Simulation summary

## monoclinic HfO2 (P21/c), Al on Hf's site next to W on Hf's site, charge -1, spin 1, about C1 symmetry, nucleus: Hf with 7 O at 2.02 to 2.32 Å, 3.35 Å from the atom with the most spin
HSE06 results
net spin on the atom (in its Voronoi cell): 0.004 electrons
net d spin on the atom (in its PAW sphere): 0.002 electrons